At the r2SCAN+rVV10 shifted to the HSE06 gap level, Tl3SmY2Se6 in #12 shows a refractive index at long wavelengths of 2.72, an electronic permittivity of 7.42, a refractive index at 589 nm of 2.98, a birefringence at long wavelengths of 0.088, a birefringence at 589 nm of 0.116 and an onset of direct absorption at 1 per μm of 2.83 eV.
According to r2SCAN+U, Cu3V2F12·12H2O in #2 has a formation energy of -1.57 eV/atom.
At the DFT (r2SCAN) level, Cu3O2(PO4) in #36 shows an elastic constant (C11) of 188 GPa, an elastic constant (C12) of 23.8 GPa, an elastic constant (C13) of 63.2 GPa, an elastic constant (C22) of 56.0 GPa, an elastic constant (C23) of 10.1 GPa and an elastic constant (C33) of 166 GPa.
At the r2SCAN+rVV10 level, BaMgRuP in P4/nmm shows a wavelength (dip in reflectance) of 460 nm and a reflectance (dip in reflectance) of 35 %.
According to DFT (r2SCAN), ZrTiO4 in #1 has a hole mass (at 18° from b) of 2.2 m_e, a hole mass (at 12° from a) of 3.6 m_e and a hole mass (at 15° from the normal to the ab plane) of 9.6 m_e.
According to hybrid DFT (HSE06), RbScBr3 in P63/mmc has a sizes of the largest moments within atomic spheres (Sc) of 0.49 μB.
At the DFT (r2SCAN) level, Ti4Sn(PO4)6 in #148 shows a gap slope with pressure of -13.7 meV/GPa, a calculated gap slope with log volume of 0.89 eV, a calculated least direct gap slope with log volume of 0.97 eV and a hydrostatic bulk modulus of 65.2 GPa.
According to DFT (r2SCAN), Ca2Mg6Ge3 in P-62m (remark: metallic, and in good metals electrons carry most of the heat) has a bulk over shear modulus of 1.80, a longitudinal sound speed of 5.26 km/s, a transverse sound speed of 2.97 km/s, a mean sound speed of 3.31 km/s, a Debye temperature of 343 K and a minimum lattice thermal conductivity of 0.76 W/(m K).